{"compound": "SrGeS3", "space_group": "Pm-3m, #221", "method": "DFT-r2SCAN", "unit cell dimension a [Å]": 4.784, "volumetric mass density [g/cc]": 3.889, "mean nearest-neighbour distance [Å]": 2.590, "average nearest-neighbor distance around Ge (CN = 6) [Å]": 2.392}
{"compound": "CaScB4", "space_group": "P6/mmm", "system": "Zr substituting for Sc, 1 in 4", "method": "DFT-r2SCAN", "density of electronic states g(E) within roughly 0.4 eV on either side of the Fermi level [states/eV per atom]": 0.226}